DFT results

At the transition-state theory on r2SCAN+rVV10 (no better than guessing on published processes) level, the initial uptake of RuO4 after the inhibitor bis(dimethylamino)dimethylsilane (100 Pa; a layer with a one-molecule gap in each cell wherever it stays, which leaves SiOCH with none) on bare Ru(0001) versus methylated amorphous SiO2 (a model of SiOCH), with 2.8 Si-CH3 and 1.4 OH per nm² (precursor at 10 Pa) (remark: this method missed its lab check on sticking probabilities; first steps on ideal surfaces, not a film's selectivity; one patch of a glass that a learned potential made; the slab may have a lower form; this approach missed its lab check on selectivity; uptake on Ru(0001) may be too high; uptake on SiOCH may be too low) shows a log10 of the uptake selectivity for Ru(0001) over SiOCH (ratio of rates) at 150 °C of 13.2, a log10 of the uptake selectivity for Ru(0001) over SiOCH (ratio of rates) at 250 °C of 11.5 and a log10 of the uptake selectivity for Ru(0001) over SiOCH (ratio of rates) at 350 °C of 10.2.